With r2SCAN+rVV10, we obtain for Al-site Pt (Pt_Al) in trigonal Co2AlSi2 [P-3m1] (1 out of 6) (remark: doubtful: it includes the strain energy of another functional's geometry) a substitution energy of 1.77 eV.

Calculations on Mg-site In (In_Mg) (6-fold site) in majindeite (Mg2Mo3O8) (1 out of 4) with AM05 (remark: doubtful: it includes the strain energy of another functional's geometry) yield a substitution energy of 3.02 eV.